First-principles data

[r2SCAN+rVV10] Y2BrF5 (P21/c, monoclinic): single-particle level of the hole polaron measured from the VBM = 2.44 eV, self-trapping energy EST of a hole = 0.89 eV
[r2SCAN meta-GGA] K3IrCl6 (P21/c, monoclinic): total magnetic moment per atom = 0.00 μB/atom
[NEVPT2] Ba4Al2Hf2O11 (P63/mmc): position of the Cr³⁺ ⁴T_2 absorption band = 1.84 eV, Cr(III) ⁴T1(F) vertical excitation energy = 2.80 eV
[r2SCAN+rVV10, with faces that PET-OMat relaxed and DFT didn't] TiBe (Pm-3m, cubic): formation energy ΔEf of a 5 nm nanocrystal, based on slabs optimized with a machine-learning force field alone = 0.068 eV atom⁻¹
[r2SCAN+U] KNi2MnO6 (R-3): calculated direct band gap = 0.91 eV
[BEEF-vdW] RhSnTe2 (R-3m, rhombohedral): formation energy = -0.16 eV atom⁻¹
[HSE (33% exact exchange)] GaN, doped with 10^17.3 cm⁻³ Mg, grown at 1400 °C with anion share 1: EA − EV = 0.461 eV
[r2SCAN+rVV10] CsLi2(NH2)3 (Cmcm): total magnetic moment per atom = 0.00 μB/atom
[DFT (PBE)] BaAl2Ge2 (I4/mmm, tetragonal): volumetric mass density = 4.70 g/cm3, energy above the lowest-energy combination of other phases = 7 meV atom⁻¹, atomisation energy per atom = 3.65 eV atom⁻¹, Fermi-level density of states = 0.20 per eV per atom
[LDA] Sn in Si(001) at +3.5% strain under H at Δμ = −0.19 eV: surface free energy γs = 0.468 J m⁻², distance to the nearest phase boundary = 0.045 eV, seg. energy = -0.151 eV
[DFT (PBEsol)] GaIn3As3P strained by −1.8%: formation energy with respect to the binary compounds = 33.9 meV atom⁻¹
[LDA] Sc-capped stack of 14 AlN planes on GaN (strain −1.4%, channel plane no. 4 containing In) (remark: planes in order from the GaN): sheet carrier density = 45.9 10¹²/cm², ⟨ΦB⟩ = 1.40 eV, minimum nitride-plane buckling = 0.56 Å, depth of the two-dimensional electron system (2DES) = 7.40 Å, energy splitting between quantized subbands = 1.04 eV